Task: estimate the r2SCAN-D4//ωB97X-D3(BJ) result for the gas-phase dissociation nPr → C3H6 + H (parent molecule: propyl radical) (remark: not checked against measurements).
Answer: BDE at 0 K 1.59 eV

Task: estimate the HSE06 result for the O-H pair (O_N–H_i) in wurtzite AlN (charge +1, spin 1/2, about Cs symmetry, nucleus: Al with 4 N at 1.88 to 1.90 Å, 3.96 Å from the atom with the most spin, mean of 2 alike) (remark: this charge is never the stable one; the sign means little, as η is near 1).
Answer: ²⁷Al quadrupolar coupling constant 2.00 MHz and η_EFG 0.91